{"compound": "Fe4Co", "space_group": "P-3m1", "system": "(10-11) surface, 8.4 Å film", "method": "MEAM (force field)", "E_surf [J/m2]": 2.3}
{"compound": "La2WO6", "space_group": "Pmn21", "method": "HSE06", "theoretical direct gap Eg,dir [eV]": 4.413}